With PBEsol, we obtain for Ba2CaHf2ZrO9 [Amm2] an electron band mass of 0.54 m₀.
With optB88-vdW, we obtain for BiSbSTe2 [No. 160] an electron band mass of 0.33 m₀.
With r²SCAN, we obtain for CdCl2 [No. 166] an electron band mass of 0.38 m₀.
With optB88-vdW, we obtain for a 2D sheet of epsilon-InSe (3 monolayers) an electron band mass of 0.14 m₀.
Calculations on a 2D sheet of orthorhombic GeSe (1-layer slab) with rVV10 yield an electron band mass of 0.20 m₀.
With LDA, we obtain for a 2D sheet of ReVS3Te [No. 31] (1-layer slab) an electron band mass of 0.54 m₀.
Calculations on Al2InGaSb4 [No. 111] with LDA (remark: doubtful: the gap is so narrow that the bands may be inverted) yield an electron band mass of 0.11 m₀.
With rev-vdW-DF2, we obtain for a 2D sheet of 2H-MoTe2 (3 monolayers) an electron band mass of 0.53 m₀.
With LDA, we obtain for Ge2SSe [No. 11] an electron band mass of 0.24 m₀.
Calculations on PbCdHgSeTe2 [No. 8] with LAK yield an electron band mass of 0.27 m₀.
With r2SCAN+rVV10+SOC, we obtain for a sheet of SnGeF4 [P21] (1 layer) (remark: doubtful) an electron band mass of 1.83 m₀.
With PBE+D3, we obtain for MgHgZn3S5 [No. 160] an electron band mass of 0.17 m₀.